First-principles data

With PET-MAD-S 1.6+D3(BJ) (machine-learned potential), we obtain for InAl4P4As in R3m an enthalpy of formation of -0.60 eV per atom.